DFT results

Ga2La2Mg (P4/mbm), zinc-for-gallium substitution, sublattice concentration 1/12 by TM -> mean density of states in a window of roughly ±0.4 eV centred on EF 1.081 states/eV per atom
Mg7Sb (P-6m2), neutral magnesium vacancy (site 1 of 3), 48-atom simulation cell by OFR2 (remark: doubtful) -> mean density of states in a window of roughly ±0.4 eV centred on EF 0.421 states/eV per atom
Au4In2SbSn (Pmm2) by MS0 -> mean density of states in a window of roughly ±0.4 eV centred on EF 0.355 states/eV per atom
AlGa4Ir (I4/mcm), silver-for-iridium substitution, 25% Ag doping by TASK (remark: doubtful: the k-mesh, or the interpolation on it, may be too coarse) -> mean density of states in a window of roughly ±0.4 eV centred on EF 0.304 states/eV per atom